Calculated properties

With PBEsol, we obtain for the band of the O-H stretch of hydrogen-bonded OH bonded to Si (the higher in wavenumber of 2 such; one mode per cell) at the reacting site after the step O-H* + Hf(MeCp)2Me(OMe) → O-Hf(MeCp)2(OMe)* + CH4 on α-cristobalite SiO2(101) surface with 4.9 single silanol groups per nm² (1.6 nm² per periodic cell) (remark: such values missed their lab check in r2SCAN+rVV10; the product may have lower forms) a harmonic frequency of 3230 cm⁻¹.
With optB88-vdW//rev-vdW-DF2, we obtain for I loss from SiI3* to give SiI2* and I* on Si-terminated C49-TiSi2(021) (a axis shortest, b axis longest) (remark: not checked against measurements; the surface itself rearranges; an adsorbate has partly split) an energy change of the surface reaction, each species adsorbed on its own of -0.64 eV.
Calculations on the reaction In(NMe2)* + F* + HNMe2(g) → In(NMe2)2* + HF(g) at a top In atom (originally bonded to 3 O and 3 F) on fluorinated (111) surface of cubic bixbyite In2O3, 3.4 F atoms/nm² (1.78 nm² slab cell) with RPBE//r2SCAN+rVV10 (remark: not checked against measurements; a state may be metastable) yield a reaction energy ΔE for taking up the ligand of 1.79 eV.
Calculations on a Ru atom (in O3Ru; bonded to 3 O, and to Pt of the surface) of the adsorbed product of the step RuO4 → RuO3* + O* on clean Pt(111) (adsorbate coverage of 0.94 per nm²) with PBEsol ΔSCF on r2SCAN+rVV10 geometries (remark: not checked against measurements; the program warned about the relaxation's electronic state; the product may have lower forms; less sure for a transition metal in a compound) yield a Ru 3d5/2 BE shift from Ru with 4 bonded O neighbors in RuO4 vapor (WF of the adsorbate-free surface added) of -6.99 eV.
Calculations on electron-impact ion-pair formation from gas-phase C6HF5 giving C6F5⁺ and H⁻ (parent molecule: pentafluorobenzene) with ωB97M-V//ωB97X-D3(BJ) (remark: not checked against measurements; a ground state's spin is unsure; spin-contaminated) yield a thermodynamic threshold energy at 0 K of 13.97 eV.
Calculations on the reaction Ru(hfac)* + H* → Ru* + Hhfac* on Ru(0001) (Hhfac: hexafluoroacetylacetone (enol), hfac: hexafluoroacetylacetonate) with RPBE//rev-vdW-DF2 (remark: this method puts whole depositions too far uphill) yield an energy change of the surface reaction, each species adsorbed on its own of 0.18 eV.
Calculations on a free-standing (100)-cut slab of Pbca TiO2 (brookite) containing 6 layers of metal atoms (indices based on a 9.2 × 5.4 × 5.1 Å unit cell, -2% in-plane biaxial strain, no adsorbates) with HSE06 on r2SCAN+rVV10 geometries (remark: not checked against measurements; the k-mesh can miss a band edge) yield a mean IE of the two faces of 8.80 eV, an electron affinity referenced to the mean vacuum level of the two surfaces of 4.88 eV and a calculated VBM–CBM gap (counting any surface states) of 3.9 eV.
Calculations on gas-phase silyl group transfer between SiHCl3 and SiH2Cl2 producing SiHCl2SiHCl2 and HCl with PBE0-D3(BJ)//ωB97X-D3(BJ) (remark: not checked against measurements) yield an activation enthalpy at 298 K relative to the separated reactants on the singlet surface of 233.1 kJ mol⁻¹.
Calculations on the 104° asymmetric (2 -3 5)/(-1 0 -1) grain boundary in NiSi (structure type MnP) decorated with C interstitials (site 3 of 147, sorted from most to least stable with an ML potential, 0.79 solute atoms nm⁻²) with r2SCAN (remark: not checked against measurements; may depend on the cell's size) yield a segregation energy ΔE_seg from the energetically preferred site in bulk NiSi (negative = attractive) of -1.56 eV.
With PBEsol, we obtain for Hf3Au2Al (#227) (relaxed using the r2SCAN functional) a product of bulk resistivity and electron mean free path, ρ₀λ, for constant mean free path of 30.6 ×10⁻¹⁶ Ω m².
Calculations on V_O near the SiO2/4H-SiC(11-20) interface (1.7 Å into the amorphous SiO2 from interface 2, at a site bonded to 2 Si, Fermi level at the VBM of 4H-SiC, against O2 molecules) with HSE06 (remark: one site in one model; the carrier is trapped on other atoms nearby; the defect moves or rebonds away from this site; not checked against measurements) yield an E^f (q = -2) of 12.71 eV.
Calculations on H segregated to the coincidence interface between Cu(111) and C-terminated 3C-SiC(-1-1-1) (most energetically favourable site, 1 impurity atom per 0.72 nm², cell matching 13:9, misorientation 13.9°, strain on SiC -1.4%/-1.4%) with r2SCAN (remark: an idealized interface, with no sites tried inside the SiC) yield a nearest C neighbour distance from the H solute of 1.10 Å, a Bader charge of the H solute of 0.00 e and a Voronoi cell volume of the H solute of 11.3 Å^3.
Calculations on MeSO3H adsorbed on bare monoclinic WO3(001) (coverage 0.92 per nm², intact) with HSE06-D3//r2SCAN+rVV10 (remark: not checked against measurements) yield an Ead (negative values indicate attraction to the surface) of -1.28 eV.
With RPBE, we obtain for the Ni_Ru defect in Ru2Al3 (#139) (remark: not checked against measurements) a relative formation energy of Ni (most stable site = 0) under extreme Ru-rich conditions, at which a native defect forms at no energy cost of 0.86 eV, a relative formation energy of Ni (most stable site = 0) under extreme Al-rich conditions, at which a native defect forms at no energy cost of 0.00 eV and a formation energy relative to the most stable Ni site, at the midpoint of the chemical potential range of 0.00 eV.
Calculations on N_i-P_N in wurtzite gallium nitride (charge -1, atom: Ga with 3 N at 1.93 to 1.96 Å and 1 P at 2.14 Å, 2.1 Å from the defect) with r2SCAN ΔSCF (remark: such values missed their lab check, which had only other elements) yield a change in gallium 2p binding energy from its perfect-crystal value of -0.75 eV, an initial-state component of the gallium 2p XPS chemical shift, referenced to the defect-free host of -0.41 eV and a final-state term of the Ga 2p CLS (referenced to the defect-free bulk) of -0.34 eV.
Calculations on H-terminated Si(110) (one H per top Si atom) with 4.8 H per nm² replaced by Br (1.25 nm² slab cell) with r2SCAN+rVV10 (remark: this method missed its lab check on level shifts) yield a change in vacuum level on surface modification, aligned to the potential in the slab interior of 0.72 eV.
Calculations on O_i-N_i in 4H-silicon carbide (4H polytype, charge +2, spin 1/2, about Cs symmetry, nucleus: Si with 4 C at 1.86 to 1.97 Å, 2.81 Å from the atom with the most spin, mean of 2 alike) with HSE06 (remark: the isotropic part lacks core polarization) yield a ²⁹Si isotropic hf coupling (Axx + Ayy + Azz)/3 of -42.6 MHz and a ²⁹Si anisotropic HFCC A_aniso (A∥ = A_iso + 2A_aniso) of -9.31 MHz.
Calculations on dissociation of adsorbed CHOH into HCO* and H* on Si-terminated NiSi2(111) with harmonic transition-state theory on r2SCAN+rVV10//rev-vdW-DF2 (remark: the same calculation in rev-vdW-DF2 missed its lab check on barriers) yield a log10 kf(200 °C) in s⁻¹ of 10.0, a log10 kf(300 °C) in s⁻¹ of 10.5, a log10 kf(400 °C) in s⁻¹ of 10.9 and a log10 of the site-normalized backward rate constant in s⁻¹ at unit coverages, 300 °C of 5.2.
With r2SCAN, we obtain for an O atom (bonded to 3 In and 1 Zn; 2.70 Å from the defect) at an O vacancy holding two H (charge +2; as one H on metal and a hydroxyl; the missing O was bonded to 2 In, 1 Ga and 1 Zn; nearest metals In at 1.6 Å, Ga at 2.4 Å, In at 2.5 Å, Zn at 2.8 Å and In at 3.7 Å) in amorphous 4:1:1 indium-gallium-zinc oxide (remark: not checked against measurements; a learned potential made the glass; without the cell's charged background, about 0.2 eV higher per unit of positive charge; with the core hole its sign may differ) an O 1s BE shift (initial state only) vs. mean O BE of the defect-free film of 0.27 eV and an initial-state O 1s core-level shift (CLS) from the same atom's binding energy in the pristine structure of 0.11 eV.
Calculations on the O_i defect in baddeleyite (zirconia) (charge +2, atom: O with 2 O at 1.47 to 1.49 Å and 2 Zr at 2.29 to 2.60 Å, part of the defect) with r2SCAN ΔSCF (remark: such values missed their lab check; less sure, as charge may have moved towards the hole) yield an O 1s core-level shift with respect to the site-averaged pristine bulk value of 5.64 eV and a final-state contribution to the O 1s core-level shift relative to the average over O sites in the perfect crystal of -0.38 eV.
With r2SCAN on r2SCAN+rVV10 geometries, we obtain for a C atom (bonded to 3 H and Si, and to Ta of the surface) of intact adsorbed SiMe2(NMe2)2 on bare cubic TaN(100), distorted (coverage 0.65 per nm²) (remark: the thin slab distorts; the surface is metastable, as it has a lower form; partly dissociated, with a bond stretched by over 18%) a Bader charge on C in the ground state of -0.72 e, a Bader charge on C in the core-hole state, including the charge of the hole of -1.42 e and a change in adsorbate Bader electron population from the ground state to the core-hole state (overestimates electron transfer) of 0.45.
With HSE06 on r2SCAN geometries, we obtain for an O atom (bonded to 1 In and 3 Zn; 3.47 Å from the defect) at an O vacancy (charge 0; the missing O was bonded to 2 In and 2 Zn; nearest metals Zn at 1.6 Å, In at 2.0 Å, Zn at 2.2 Å, In at 2.6 Å and Zn at 2.7 Å) in amorphous In-Zn-O with In:Zn = 1:3 (remark: such values missed their lab check; a learned potential made the glass; it may ionize in a larger cell) an oxygen-17 quadrupolar coupling C_Q of -1.79 MHz.
Calculations on a Ga atom (bonded to 5 O at 1.84 to 2.11 Å) in amorphous In-Ga-Zn oxide (In:Ga:Zn = 1:3:2) (defect-free, quenched sample 2) with LAK on r2SCAN geometries (remark: such values missed their lab check; a learned potential made the glass; the sign means little, as η is near 1) yield a NQCC C_Q for Ga-71 of 18.1 MHz.
Calculations on an In atom (neighbours O at 2.06, 2.10, 2.13, 2.18 and 2.23 Å; H at 2.30 Å; nearest metal Ga at 2.90 Å; 2.3 Å from the defect) at interstitial H (charge 0; as H on metal; nearest metals In at 2.3 Å, In at 2.5 Å, In at 2.6 Å, Ga at 2.7 Å and In at 2.8 Å) in low-density non-crystalline InGaZnO4 (mass density 4.75 g/cm³) with r2SCAN (remark: a learned potential made the glass; the structure isn't a minimum in HSE06; this method's Ga and In couplings were 30 to 70% too small in two measured radicals; the isotropic part lacks core polarization; this form is never the stable one in HSE06) yield an isotropic hyperfine parameter a for In-115 of -220 MHz, a principal ¹¹⁵In hyperfine coupling constant of least magnitude of -207 MHz, a ¹¹⁵In HFCC (intermediate-magnitude principal component) of -225 MHz and a principal hyperfine parameter Aii of ¹¹⁵In (largest in magnitude) of -228 MHz.